| crystal | case | theory | remark | isotropic hyperfine parameter a(⁶⁹Ga) [MHz] | b(⁶⁹Ga) (axial hf term, A∥ = a + 2b) [MHz] |
|---|---|---|---|---|---|
| hexagonal GaN | phosphorus substitutional on nitrogen adjacent to a calcium substitutional on gallium, charge 0, spin 1/2, about C3v symmetry, nucleus: Ga with 4 N at 1.96 to 1.97 Å, 3.06 Å from the atom with the most spin | r2SCAN on HSE06 geometries | the isotropic part lacks core polarization; in a test radical the isotropic part was over 25% off the all-electron value | -10.9 | 0.17 |